Simulation summary

Compound, Symmetry, Functional, Result
Li8ThSe6, R-3, DFT (r2SCAN), average electron effective mass 1.30 m0
trigonal GaSiS₃, P-31m, r2SCAN+rVV10, elastic modulus c11 157 GPa; elastic modulus c12 50.2 GPa; elastic modulus c13 7.2 GPa; elastic modulus c33 34.5 GPa; elastic modulus c44 5.1 GPa; elastic modulus c15 1.4 GPa
triclinic CrHP₂O₇·7H₂O, P-1, r2SCAN+U+rVV10 shifted to the HSE06 gap, long-wavelength refractive index 1.54; electronic dielectric constant 2.38; refractive index n (λ = 589 nm) 1.55; birefringence in the long-wavelength limit 0.023; optical birefringence at 589 nm 0.025; Abbe no. 73
Ti4Mo3Ga, Pmmm, DFT (r2SCAN), unscreened plasma frequency 4.60 eV; square root of the mean-square Fermi velocity 3.73 ×10⁵ m/s; interconnect figure of merit ρλ 9.55 ×10⁻¹⁶ Ω m²; minimum unscreened plasma frequency 2.89 eV; plasma frequency along the direction where it is highest 6.44 eV; ρ_0λ along the best axis 5.06 ×10⁻¹⁶ Ω m²
monoclinic MgGa₂O₄, Cm, DFT (r2SCAN), Pugh's ratio B/G 1.98; P-wave velocity V_P 7.78 km s⁻¹; transverse speed of sound 4.27 km s⁻¹; mean acoustic wave velocity 4.76 km s⁻¹; Debye temperature 654 K; minimum phonon thermal conductivity 1.9 W m⁻¹ K⁻¹
monoclinic Sr₂CrSnO₆, C2/m, r2SCAN+U, avg. Bader charge (Sr) 1.63 e; avg. Bader charge (Cr) 2.12 e; avg. Bader charge (Sn) 2.58 e; avg. Bader charge (O) -1.32 e
monoclinic Y₃Au₄Ga₂, C2/m, DFT (r2SCAN), incompressibility 100 GPa
Mg2GaNbN4, Pmn21, DFT (r2SCAN), G 66.2 GPa; Young's modulus 173 GPa; Poisson's ratio ν 0.30; density 4.39 g/cm³; incompressibility K 145 GPa; universal anisotropic index 0.13
Eu(OH)3, P63/m, DFT (r2SCAN), electron density-of-states effective mass 20 m0; conduction-band effective DOS at 300 K 2.3e+21 cm^-3; spacing of the two lowest conduction bands in the spin channel of the CBM 0.00 eV; absolute energy difference between the majority- and minority-spin conduction band edges 3.73 eV; effective hole mass 4.2 m0; hole DOS effective mass 4.7 m0
Ca2RuIr3Si4, P-4m2, DFT (r2SCAN), per-atom electron population of the occupied Ru(4d) states 7.7; mean energy of the filled ruthenium 4d states measured from the Fermi level -2.38 eV; per-atom electron population of the occupied Ir(5d) states 8.3; mean energy of the filled iridium 5d states measured from the Fermi level -3.36 eV; per-atom electron population of the occupied Si(3p) states 2.9; mean energy of the filled silicon 3p states measured from the Fermi level -4.11 eV
orthorhombic Y₄Rh₃Ga, Pmm2, DFT (r2SCAN), volume-normalised absorption cross-section of a small spherical particle in water over 400–700 nm 17 μm²/μm³; volume-normalised absorption cross-section of a small spherical particle in water over 700–1350 nm 4.4 μm²/μm³
tetragonal Cs₂MnBr₅, P4/mmm, r2SCAN+U+rVV10, mean atomic volume 37.1 Å3/atom
tetragonal BaPdZn₂Ga, P4/mmm, DFT (r2SCAN), mean atomic volume 23.3 Å3/atom
tetragonal Ca₂Rh₅ZnAs₂, P4/mbm, DFT (r2SCAN), ΔH_f -0.64 eV atom⁻¹
monoclinic C₈H₁₂MgN₂O₈, P2₁/c, r2SCAN+rVV10, hole eff. mass (2° from [101]) 1.8 m0; b-axis hole effective mass 3.5 m0; hole effective mass along [10−1] 8.2 m0
rhombohedral Sr₂MgSbO₆, R-3, DFT (r2SCAN), real part of the dielectric function at 633 nm 1.4; ε″(633 nm) 0.25